When GaZn₂AgS₄ [I-42m] is calculated with r²SCAN, the heat of formation is -0.8 eV atom⁻¹.